Calculated properties

* a free-standing (101) film of 8 cation layers cut from polar orthorhombic (Pca21) Hf0.5Zr0.5O2, polar axis c, Hf and Zr in alternate planes, with 2 × (OH⁻ added on the positive face and H⁺ added on the negative face) per 37 Å² cell: r²SCAN on r²SCAN+rVV10 geometries (remark: not checked against measurements; it may have no barrier to the lower form; sensitive to the arrangement of H; only metastable) difference in vacuum energy level, positively poled face minus negatively poled face 0.58 eV
* substrate-free film of 10 cation layers cut parallel to (0001) from a wurtzite-type GaN crystal (P63mc), pristine surface: LDA on r²SCAN+rVV10 geometries (remark: not checked against measurements; the relaxation didn't fully converge; unsure, as the film's gap is nearly or fully closed in r2SCAN+rVV10) difference in vacuum energy level, positively poled face minus negatively poled face -2.18 eV
* a free-standing (101) film of 8 cation layers cut from polar orthorhombic (Pca21) HfO2, polar axis c, with 1 × (O added as a peroxide) on each face per 36 Å² cell: r²SCAN+rVV10 (remark: not checked against measurements; it may have no barrier to the lower form; only metastable) difference in vacuum energy level, positively poled face minus negatively poled face -2.15 eV, shift in bulk-based ionization potential from the bare-slab value (averaged over both surfaces) 1.19 eV
* free-standing (001) slab of polar orthorhombic (Pca21) ZrO₂ with 6 cation layers, ε_biaxial = +3%, 1 OH⁻(ads) on P+ and 1 H⁺(ads) on P− per cell of area 28 Å², polar axis ∥ [001]: PBEsol on r²SCAN+rVV10 geometries (remark: not checked against measurements; sensitive to the arrangement of H) difference in vacuum energy level, positively poled face minus negatively poled face 0.51 eV
* substrate-free film of 3 cation layers cut parallel to (0001) from a wurtzite-type ZnO crystal (P63mc), 2×2 supercell, 2 OH⁻ adsorbed on the positive surface and as many H⁺ on the negative surface per 36 Å² cell: r²SCAN+rVV10 (remark: not checked against measurements; sensitive to the arrangement of H) difference in vacuum energy level, positively poled face minus negatively poled face -0.83 eV